Q: What does PET-OMat-S (machine-learned potential) give for CHf2InTi in P4/mmm?
A: The formation energy is -0.52 eV per atom.

Task: estimate the HSE06 result for Cd5SSe2Te2 in P1.
Answer: formation energy -0.69 eV per atom

Task: estimate the BEEF-vdW result for AsB5N3P in Amm2 (remark: doubtful: it includes the strain energy of another functional's geometry).
Answer: formation energy -0.34 eV per atom

Task: estimate the PBEsol result for BaCaGe4O10 in P1.
Answer: formation energy -2.11 eV per atom

Task: estimate the BEEF-vdW result for B2W in R-3m.
Answer: formation energy -0.33 eV per atom

Q: What does r2SCAN give for Hf4N4Zr in I4/m?
A: The formation energy is -1.73 eV per atom.

Task: estimate the HSE06 result for InPd9Sb2 in P-3m1.
Answer: formation energy -0.61 eV per atom

Q: What does rSCAN give for CMgZr2 in R3m (remark: doubtful: it includes the strain energy of another functional's geometry)?
A: The formation energy is -0.57 eV per atom.

Q: What does MACE-MPA-0 (machine-learned potential) give for HfP2Ru2 in I4/mmm?
A: The formation energy is -0.79 eV per atom.

Task: estimate the MACE-MPA-0 (machine-learned potential) result for Ta2RuAl3 in P63/mmc.
Answer: formation energy -0.45 eV per atom

Task: estimate the WC result for Ni2TiZr in Amm2 (remark: doubtful: it includes the strain energy of another functional's geometry).
Answer: formation energy -0.41 eV per atom

Task: estimate the SCAN+rVV10 result for Bi2CaCdK2 in P-4m2.
Answer: formation energy -0.65 eV per atom